Computed values

formula, system, method, remark, initial-state O 1s binding-energy shift (relative to its element's mean in the defect-free film) [eV], initial-state O 1s binding-energy shift (relative to the same atom without the defect) [eV]
amorphous InGaZnO4, "O atom (bonded to 2 In and 1 Ga; 3.67 Å from the defect) at an O vacancy holding one H (charge -1; as H on metal; the missing O was bonded to 1 In, 1 Ga and 2 Zn; nearest metals Ga at 2.0 Å, In at 2.1 Å, Zn at 2.3 Å, Zn at 2.4 Å and In at 3.6 Å)", r2SCAN meta-GGA, "not checked against measurements; a learned potential made the glass; it may ionize in a larger cell; metals trap two of the electrons, and in HSE06 such forms are almost never as stable as charge +1; without the cell's charged background, about 0.2 eV higher per unit of positive charge; with the core hole its sign may differ", -0.18, -0.18